HSE06 gives the (100) surface of Ta8W (I4/mmm) (19.6 Å film) an electronic density of states near the Fermi level (within about 0.2 eV) of 0.736 states/eV per atom.
PBEsol predicts that Ti6N5 (C2/m) has a minimum optical phonon frequency ω_min at the Γ point (imaginary modes negative) of 239.0 cm^-1.